Formula	Symmetry	Case	Method	Surface energy γ [J/m^2]
triclinic copper vanadium oxide CuV2O6	P-1	(011) surface	r2SCAN+U	0.52
monoclinic In3Se2S2	C2/m	(100) surface	r2SCAN+rVV10	0.32